DFT (PBEsol) predicts that ZnNi3O4 in R-3m has a lattice parameter a of 5.891 angstrom and a c-axis length of 7.185 angstrom.
r2SCAN meta-GGA gives a Mg substitutional on Ag (4-fold site) in Ag3VO4 in P-1 (1/12 substitution) a lattice parameter a of 4.823 angstrom, a unit-cell edge length b of 5.794 angstrom, a c-axis length of 9.511 angstrom, a doped-site bond distance d_avg, averaged over the 4 nearest neighbours of 2.014 angstrom and a relative variation of the volume per atom of -0.476 %.
DFT (PBE) predicts that L12 Ni3Fe has a lattice parameter a of 3.543 angstrom, a density of 8.656 g/cc, an average nearest-neighbor distance ⟨dNN⟩ of 2.506 angstrom and an average distance between Ni and its 12 nearest neighbours of 2.506 angstrom. Experimentally, Ni3Fe (Pm-3m) has a = 3.54 Å (L1_2).
DFT (PBE) predicts that a Zn substitutional on Ga (next to 3 As and 1 P) in Ga3PAs2 in P3m1 (1/12 substitution) has a lattice parameter a of 3.992 angstrom, a c-axis length of 9.842 angstrom, a doped-site bond distance d_avg, averaged over the 4 nearest neighbours of 2.430 angstrom and a relative variation of the volume per atom of -0.380 %.
PBE+D3(BJ) gives Sb4As3Br3 in C2/m a lattice parameter a of 18.87 angstrom, a unit-cell edge length b of 4.035 angstrom, a c-axis length of 7.314 angstrom, a density of 5.704 g/cc, an average nearest-neighbor distance ⟨dNN⟩ of 2.820 angstrom and a lattice angle β of the conventional cell of 95.94 degrees.
rVV10 predicts that a Sn substitutional on Ga (site 1 of 2) in GeGa2Sb2Te7 in P3m1 (1/8 substitution) has a lattice parameter a of 4.280 angstrom, a c-axis length of 23.48 angstrom, a doped-site bond distance d_avg, averaged over the 6 nearest neighbours of 3.087 angstrom and a relative variation of the volume per atom of 0.885 %.
DFT (PBEsol) gives an Au substitutional on Mg in LaMg2Al3 in P6/mmm (1/12 substitution) a lattice parameter a of 5.682 angstrom, a c-axis length of 4.558 angstrom, a doped-site bond distance d_avg, averaged over the 6 nearest neighbours of 2.753 angstrom and a relative variation of the volume per atom of -1.195 %.
r2SCAN+rVV10 predicts that Cl substituting for Te (site 5 of 7) in WMo3SeTe7 in P3m1 (1 in 28) has a lattice parameter a of 3.494 angstrom, a c-axis length of 28.15 angstrom, a doped-site bond distance d_avg, averaged over the 3 nearest neighbours of 2.498 angstrom and a relative variation of the volume per atom of -0.789 %.